Dichlorobis(cyclopentadienyl)hafnium adsorbed on amorphous SiO2 surface with an OH density of 4.1 nm⁻² (simulation cell cross-section 1.45 nm²) was studied in rev-vdW-DF2//r2SCAN+rVV10 (remark: not checked against measurements; one patch of a glass that a learned potential made; the reference surface relaxed to a lower form; the slab has a lower form), where its energy change on adsorption of the intact molecule (negative if bound) equals -1.22 eV.